Al(N(CH3)2)(EtCp) adsorbed on Al-terminated Ni2Al3(10-11) | rev-vdW-DF2 | C–N bond length in the adsorbate 1.48 Å